First-principles data

Crystal & Space group & Method & Remark & Energy of mixing ΔE_mix (reference states: Si2N2O and Si2As2O, both in space group Cmc21) [meV atom⁻¹] \\
\hline
Si2AsNO & P2_1 & HSE06 & doubtful: the cell and its end members may not have kept one structure & 172.2 \\